Simulation summary

DD-PBE0 on HSE06 geometries run on MgO [Fm-3m], N on O's site next to Ti on Mg's site, charge 0, spin 1/2, about C4v symmetry, nucleus: N with 1 Ti at 1.89 Å and 5 Mg at 2.12 to 2.16 Å, part of the defect, 1.89 Å from the atom with the most spin finished: a_iso(¹⁴N) = -3.75 MHz, nitrogen-14 anisotropic hyperfine parameter (A∥ − a)/2 = 0.58 MHz, ¹⁴N NQCC = -0.91 MHz, site spin magnetisation (Voronoi-cell integration) = -0.029 electrons
r2SCAN on HSE06 geometries run on A-lanthanum oxide, Ge–Al defect pair (GeLa–AlLa), charge 0, spin 1/2, about C1 symmetry, nucleus: Al with 4 O at 1.77 to 1.86 Å, part of the defect, 3.21 Å from the atom with the most spin (remark: this charge is never the stable one) finished: e²qQ/h of ²⁷Al = 10.5 MHz, site spin magnetisation (Voronoi-cell integration) = 0.005 electrons
r2SCAN run on polar orthorhombic HfO2 (space group 29) with a cation-site Sn fraction of 6.25%, (001) film, 0% biaxial strain, one Hf30Sn2O64 SQS (remark: not checked against measurements) finished: mean strain-clamped static permittivity, electronic plus ionic = 21.7, through-thickness static dielectric constant at fixed strain = 22.9, orientationally averaged ε∞ = 4.70, clamped static relative permittivity along a (long axis) = 18.8, strain-clamped static dielectric constant εbb = 23.5, low-frequency dielectric constant along [001], the polar axis, at constant strain = 22.9
RPBE on rescaled r2SCAN geometries run on cobalt monosilicide (CoSi) [P213], free-standing 0.62 nm thick (110) film, 12 atomic layers, Si-terminated on both faces and cut 0.58 Å above the next Co/Si layer, ordered N adlayer of 3.7 atoms/nm² on the top face, 300 K, current along [1-10] (remark: not checked against measurements; functionals differ widely on its moments) finished: conductance per unit width in the ballistic limit (Fermi energy shifted by -0.2 eV) = 2.25 G₀/nm, conductance per unit width in the ballistic limit (Fermi energy shifted by -0.1 eV) = 2.31 G₀/nm, conductance per unit width in the ballistic limit (Fermi energy shifted by +0.1 eV) = 2.57 G₀/nm, conductance per unit width in the ballistic limit (Fermi energy shifted by +0.2 eV) = 2.61 G₀/nm
r2SCAN with HSE06 band edges + a polaron self-interaction correction run on zircon (ZrSiO4), Ba incorporated on the Si sublattice (BaSi) (remark: a charge may not be stable; the host's gap may be too narrow; the carriers probably lie mostly on the host's atoms) finished: charge-state transition level (-1/0) referenced to the VBM = 2.79 eV, charge-state transition level (-1/0) under the CBM = 3.65 eV, charge-state transition level (-2/-1) referenced to the VBM = 2.94 eV, charge-state transition level (-2/-1) under the CBM = 3.51 eV
r2SCAN on HSE06 geometries run on HZO (HfZrO4) [Pc], H–La defect pair (H(i)–La(Hf)), ferroelectric orthorhombic phase with alternating (001) planes of Hf and Zr, q = +1, S = 1/2, near-C1 symmetry (remark: a lower, rearranged state exists) finished: sum of H atomic spin populations = 0.00 electrons, sum of Hf atomic spin populations = -0.02 electrons, sum of La atomic spin populations = 0.03 electrons, sum of O atomic spin populations = 0.99 electrons, sum of Zr atomic spin populations = -0.01 electrons
PBE0-D3(BJ) on r2SCAN+rVV10 geometries run on hydrogenated amorphous silicon carbide (a-SiC:H, 42 at.% H, Si40C44H60 cell), reaction Si-C + HBr → Si-Br + H-C of one molecule with one Si-C bond, attack at Si in 4-fold C coordination, breaking a typical 1.88 Å bond to C, which has 2 H and 2 Si nearest neighbors and bond angles of 107°, 108° and 111° with that bond (remark: the glass is a bond-switching model) finished: calculated band gap Eg at Γ of the pristine host (no molecule present) = 4.32 eV, calculated Eg (supercell, Γ, pre-reaction complex) = 4.31 eV, calculated cell bandgap at the Γ point after the reaction = 4.34 eV
ωB97M-V/SMD//B3LYP-D4 run on Si–Ge bond cleavage in SiH2(OH)-GeH3 (a cluster model of SiGe) by NH2O⁻ in aqueous solution, with 3 extra explicit water molecules and 1 M etchant, via an associative route (remark: this method missed its lab check) finished: G(product complex) − G(separated reactants) at 25 °C = -100.2 kJ/mol